Calculated properties

[r2SCAN with hybrid band edges] a-Be0.6Ge0.4O1.2N0.13/InAs heterojunction (remark: a learned potential made the glass; this method failed its lab check): conduction band offset Ec(Be0.6Ge0.4O1.2N0.13) − Ec(InAs) = 2.622 eV, valence band offset Ev(InAs) − Ev(Be0.6Ge0.4O1.2N0.13) = 3.079 eV
[r2SCAN+rVV10 with HSE06 band edges] NiSb (0001) contact to YOF (0001) (remark: this method failed a lab check: a barrier's change between two metals on one substrate): Schottky barrier height for electrons = 1.89 eV, Schottky barrier height for holes = 4.77 eV
[r2SCAN+rVV10] Tl(0001) on Zr-ended Zr2SnC(0001) (211 MAX structure): work of interfacial separation per unit area = 2.65 J m-2, work of adhesion (capped at twice the metal surface energy) = 0.94 J m-2, Young's contact angle = 0 degrees, separation between the metal and substrate slabs = 2.52 Å
[r2SCAN with HSE06 band edges] AlGaAs2 (001)–IrGe interface (remark: this method failed a lab check: a barrier's change between two contacts on one III–V crystal; this method failed a lab check: a barrier's change between two nitrides or other such compounds on Si or Ge): Schottky barrier height for electrons = 1.00 eV, Schottky barrier height for holes = 0.74 eV
[r2SCAN] TiN contact, (111) face, on the (0001) face of 4H-SiC, with aluminum on silicon sites at the interface, impurity sheet density 3.05×10¹⁴ cm⁻² (remark: the Fermi level reaches a band edge; an idealized interface; this method failed its lab check on Si and Ge): ΔφBn, doped minus clean interface = 0.94 eV
[r2SCAN+rVV10] BaCO3 (101)/Ba2HfS4 (001) interface: interface separation energy = 0.47 J m-2, shortest film–substrate distance = 2.72 Å, interface dipole Δ = -0.68 eV
[r2SCAN+rVV10] LaMg3 (100)/Bi2Te2S (0001) interface (remark: this method failed a lab check: work of separation): interface separation energy = 1.76 J m-2
[r2SCAN+rVV10] NiAl(110) on Ti2N(110) (anti-rutile structure): work of interfacial separation per unit area = 2.90 J m-2, work of adhesion (capped at twice the metal surface energy) = 2.90 J m-2, separation between the metal and substrate slabs = 1.76 Å
[r2SCAN+rVV10] Pt (111) in contact with W2C (111) (ζ-Fe2N structure) (remark: this method failed its lab check): work of interfacial separation per unit area = 4.09 J m-2, work of adhesion (capped at twice the metal surface energy) = 4.09 J m-2, Young's contact angle = 18 degrees
[r2SCAN] interface between largely disordered Sc3Ti and a-ZrO2, with 4.5 interfacial O atoms per nm² (remark: a learned potential made the glass; this method failed its lab check): WF_eff = 3.419 eV
[r2SCAN+rVV10] Rh (111) in contact with HfO2 (001) (tetragonal zirconia structure): separation between the metal and substrate slabs = 1.96 Å
[r2SCAN+rVV10 with HSE06 band edges] Zr5Si3 (0001) contact to hexagonal ZnS (0001)A [4H polytype] (remark: this method failed a lab check: a barrier's change between two metals on one substrate): Schottky barrier height for electrons = 1.06 eV, Schottky barrier height for holes = 2.38 eV
[r2SCAN+rVV10] P63/mmc AuSn(10-10) on P6/mmm AlB2(10-11): interface separation energy = 1.40 J m-2, shortest film–substrate distance = 2.19 Å, work function of AuSn minus that of AlB2 = -0.06 eV
[r2SCAN+rVV10 with HSE06 band edges] Pnma LaFeO3(100) on R3c BiFeO3(11-20): valence band offset Ev(LaFeO3) − Ev(BiFeO3) = -0.07 eV, conduction band offset Ec(LaFeO3) − Ec(BiFeO3) = 0.21 eV
[r2SCAN with hybrid band edges] a-Y0.6Zr0.4O1.7/InGaP2 heterojunction (remark: a learned potential made the glass; this method failed its lab check): conduction band offset Ec(Y0.6Zr0.4O1.7) − Ec(InGaP2) = 1.695 eV, valence band offset Ev(InGaP2) − Ev(Y0.6Zr0.4O1.7) = 2.395 eV
[r2SCAN] InGaAs2 (110)–Ti2AlC interface: specific interface energy γi = -0.18 J m-2
[r2SCAN] interface between Au3Nb and a-HfO2 (remark: a learned potential made the glass; this method failed a lab check: effective work function on HfO₂): WF_eff = 4.598 eV
[r2SCAN] a-La2Si2O7/InP heterojunction (remark: a learned potential made the glass; this method failed its lab check): density of the dielectric = 4.480 g/cm³, optical dielectric constant of the insulator = 3.163
[r2SCAN+rVV10 with HSE06 band edges] P63mc ZnO(11-20) on R-3c Fe2O3(01-12): valence band offset Ev(ZnO) − Ev(Fe2O3) = -0.44 eV, conduction band offset Ec(ZnO) − Ec(Fe2O3) = -1.36 eV
[r2SCAN+rVV10 with HSE06 band edges] CsPbCl3 (110)/La2Hf2O7 (110) heterojunction: valence band offset Ev(CsPbCl3) − Ev(La2Hf2O7) = 2.17 eV
[r2SCAN+rVV10] Cr (110) in contact with BeAl2O4 (100) (olivine structure) (remark: this method failed a lab check: a work of adhesion's change between two substrates): work of interfacial separation per unit area = 1.85 J m-2, work of adhesion (capped at twice the metal surface energy) = 1.85 J m-2, Young's contact angle = 114 degrees
[r2SCAN+rVV10] Al (100)/CdZnTe2 (001) [zincblende (100)] interface (remark: this method failed a lab check: work of separation): interface separation energy = 0.59 J m-2
[r2SCAN+rVV10 with HSE06 band edges] PbSe (110)/SrO (100) heterojunction: valence band offset Ev(PbSe) − Ev(SrO) = 1.52 eV
[r2SCAN+rVV10] C2/m TaTe2(20-1) on P63/mmc Ru(10-11): interface separation energy = 1.90 J m-2, shortest film–substrate distance = 2.56 Å, work function of TaTe2 minus that of Ru = -0.07 eV